DFT results

According to DFT-r2SCAN, the CoPdSi (1 0 0) surface (space group P4/nmm, no. 129) (slab thickness = 7.0 Å) has a density of states within about 0.2 eV of the Fermi level of 0.748 states/eV per atom.

At the DFT-HSE06 level, the HfMo$_2$Ta$_6$ (0 0 1) surface (space group C2/m, no. 12) (slab thickness = 9.4 Å) shows a density of states within about 0.2 eV of the Fermi level of 0.635 states/eV per atom.

At the rev-vdW-DF2 level, a (110)-oriented film of CuLaRuY (film thickness ~7 Å) shows a density of states within about 0.2 eV of the Fermi level of 0.735 states/eV per atom.

According to MS-PBEl, HfPdZn$_4$ (space group P4/mmm, no. 123) has a density of states within about 0.2 eV of the Fermi level of 0.447 states/eV per atom.

According to DFT-HSE06, the (101) surface of Sr2Pd (space group I4/mcm) (12.7 Å film) has a density of states within about 0.2 eV of the Fermi level of 0.493 states/eV per atom.

According to r²SCAN+SOC, the BaPd$_2$Sb$_2$Zr (10$\bar{1}$0) surface (space group P$\bar{3}$m1, no. 164) (slab thickness = 11.8 Å) has a density of states within about 0.2 eV of the Fermi level of 0.345 states/eV per atom.

At the r²SCAN+rVV10 level, the (110) surface of Ti2CrZn (space group P4/mmm) (6.5 Å film) shows a density of states within about 0.2 eV of the Fermi level of 1.391 states/eV per atom.

According to DFT-HSE06, Hf$_6$PSi$_2$ (space group P$\bar{6}$2m, no. 189) has a density of states within about 0.2 eV of the Fermi level of 0.208 states/eV per atom.

At the DFT (LDA) level, a (110)-oriented film of CoNbTi$_2$ (film thickness ~8 Å, plane indexed on the ordered lattice) shows a density of states within about 0.2 eV of the Fermi level of 1.042 states/eV per atom.

At the DFT-PBEsol level, SmTe$_2$Tl (space group R$\bar{3}$m, no. 166) shows a density of states within about 0.2 eV of the Fermi level of 2.614 states/eV per atom, a mean Fermi velocity of 0.751 10⁵ m/s, a spin polarisation near the Fermi level of 90.69 % and a largest spin moment on one atom of 5.315 μB.

According to DFT-PBEsol, the Ag$_2$Au$_3$In (1 0 0) surface (space group Pmmn, no. 59) (slab thickness = 7.2 Å) (remark: doubtful) has a density of states within about 0.2 eV of the Fermi level of 0.338 states/eV per atom.

According to DFT-r2SCAN, a (100)-oriented film of GaSi$_2$Y$_2$ (roughly 8 angstroms thick, using the ordered phase's crystallographic axes, outermost yttrium atoms replaced by lutetium) has a density of states within about 0.2 eV of the Fermi level of 0.427 states/eV per atom.

At the DFT-PBEsol level, a (110)-oriented film of Ti$_3$W$_2$Zn (film thickness ~9 Å) shows a density of states within about 0.2 eV of the Fermi level of 1.306 states/eV per atom.

According to DFT-PBEsol, a (100)-oriented film of CuPd$_2$Sc (~10 Å thick ({110} of the parent tetragonal lattice), outermost Cu replaced by Au) has a density of states within about 0.2 eV of the Fermi level of 0.432 states/eV per atom.

At the DFT (LDA) level, a (100)-oriented film of Al$_2$IrTi (film thickness ~8 Å) shows a density of states within about 0.2 eV of the Fermi level of 0.520 states/eV per atom.

According to DFT-PBEsol, the CuHfNi$_2$ (1 0 0) surface (space group I4/mmm, no. 139) (slab thickness = 5.6 Å) has a density of states within about 0.2 eV of the Fermi level of 0.915 states/eV per atom.